DFT results

Calculations on an In atom (bonded to 5 O; 3.38 Å from the defect) at interstitial H (charge -1; as H on metal; nearest metals Zn at 1.6 Å, Zn at 1.7 Å, In at 3.2 Å, In at 3.4 Å and Zn at 3.4 Å) in a-InGaZnO4 (low density, 5.53 g/cc) with LAK on r2SCAN geometries (remark: such values missed their lab check, which had only other elements; a learned potential made the glass; usually not the lowest form at this charge) yield a C_Q (e²qQ/h) of ¹¹⁵In of 292 MHz.